First-principles data

r2SCAN run on Cu2AgPS4 in Pmn2_1, #31 finished: formation energy per atom = -0.35 eV atom⁻¹
MACE-MPA-0 (machine-learned potential) run on CrInCs2Cl6 in Fm-3m, #225 (remark: not the ground state) finished: formation energy per atom = -1.58 eV atom⁻¹